Calculated properties

Q: What does HISS give for the (110) surface plane of La$_{2}$NSeF in C2/m (7.6 Å film) (remark: doubtful: the cells may differ in a second way, such as a distortion that only some of them made, so their differences needn't come from the stated change)?
A: The ionization energy is 4.28 eV.

Task: estimate the DFT-r2SCAN result for the (11$\bar{2}$0) surface plane of MgYAlGe$_{2}$ in P3m1 (6.4 Å film).
Answer: ionization energy 4.27 eV

Q: What does vdW-DF-cx give for a sheet of ThSe2Cl2 in C2/m (2 layers)?
A: The ionization energy is 5.88 eV.

Task: estimate the DFT-HSE06 result for the (010) surface of MgCd3S3Se in Cm (6.2 Å film).
Answer: ionization energy 6.50 eV

Q: What does DFT-HSE06 give for the (11$\bar{2}$0) surface plane of LiBa$_{2}$CuP$_{2}$ in P$\bar{6}$m2 (10.7 Å film)?
A: The ionization energy is 3.34 eV.

Q: What does DFT-HSE06 give for the (311) surface plane of Ag$_{3}$Te in Pm$\bar{3}$m (7.7 Å film)?
A: The ionization energy is 5.49 eV.

Task: estimate the GAM result for the (100) surface plane of CaAl$_{2}$Te$_{4}$ in P4/nbm (12.0 Å film).
Answer: ionization energy 5.50 eV

Q: What does DFT-HSE06 give for the (101) surface plane of BaZnSe$_{2}$ in P4$_{2}$/m (8.5 Å film)?
A: The ionization energy is 5.98 eV.

Task: estimate the HSE06+D3 result for a freestanding sheet of arsenic(III) oxide (As$_{2}$O$_{3}$) in C2 (2 layers).
Answer: ionization energy 6.65 eV

Q: What does HSE06+D3(BJ) give for a freestanding sheet of scandium oxybromide (ScOBr) in Pmmn (3 layers)?
A: The ionization energy is 8.07 eV.

Q: What does HISS give for a neutral S vacancy (site 5 of 5) in a sheet of WMo$_{2}$S$_{5}$Te (27-atom cell) (remark: doubtful)?
A: The ionization energy is 5.59 eV.

Q: What does r²SCAN+D3(BJ)-ATM give for the (001) surface plane of V$_{2}$TiO$_{5}$ in Cmcm (4.9 Å film)?
A: The ionization energy is 3.95 eV.

Q: What does DFT-r2SCAN give for a freestanding sheet of Ag$_{2}$TeI$_{6}$ in P$\bar{3}$1m (2 layers)?
A: The ionization energy is 6.03 eV.

Q: What does TASK give for the (100) surface plane of AlBN$_{2}$ in P$\bar{4}$m2 (9.8 Å film)?
A: The ionization energy is 5.46 eV.

Q: What does DFT-HSE06 give for the (110) surface plane of LaTl$_{5}$Te$_{4}$ in C2/m (8.9 Å film)?
A: The ionization energy is 4.75 eV.

Task: estimate the DFT-r2SCAN result for the (001) surface plane of La$_{2}$CrO$_{6}$ in C2/c (4.0 Å film).
Answer: ionization energy 5.57 eV